crystal, system, theory, effective polar optical phonon energy ħω_po [meV]
TlSe-type thallium indium disulfide, "temperature: 600, bands: hse06, carriers: holes, doping: 19", phonons at Γ and the response to a field (r²SCAN+rVV10), 16